Q: What does HSE06 give for C on Hf's site near the interface of monoclinic HfO2(001) on amorphous SiO2 (0.4 Å into the monoclinic HfO2 from interface 2, at a site bonded to 7 O) (remark: one site in one model; includes a wider rearrangement of the stack; involves a charge at which the stack's own anions bond to each other; this method missed its lab check)?
A: The effective correlation energy U for defect charge q = +1 is -0.12 eV.

Task: estimate the r²SCAN result for interstitial O near the interface of amorphous HfO2 on amorphous InGaZn4O7 (0.5 Å into the amorphous InGaZn4O7 from interface 1, bonded to 1 Ga + 1 In + 2 Zn at charge 0, bonded to 1 Ga + 1 In + 2 Zn at charge -2) (remark: one site in one model; includes a wider rearrangement of the stack; the defect moves or rebonds away from this site; the same calculation in HSE06 missed its lab check).
Answer: effective correlation energy U for defect charge q = -1 -0.11 eV